Calculated properties

Calculations on TiMoN<sub>2</sub> (Pmm2) with DFT (PBE) (remark: doubtful) yield a density of states within about 0.2 eV of the Fermi level of 0.076 states/eV per atom.
Calculations on HfTe2 (P-3m1) with DFT (LDA) yield a density of states within about 0.2 eV of the Fermi level of 0.310 states/eV per atom and a mean Fermi velocity of 5.603 10⁵ m/s.
Calculations on a 2D slab of MoReS<sub>2</sub>Te<sub>2</sub> (-2.4% uniaxial strain along a shortest lattice vector) with DFT (PBE) yield a density of states within about 0.2 eV of the Fermi level of 0.421 states/eV per atom.
With DFT (PBEsol), we obtain for Nb<sub>2</sub>W<sub>2</sub>Mo<sub>3</sub> (R3m) (at 10 GPa) a density of states within about 0.2 eV of the Fermi level of 0.775 states/eV per atom.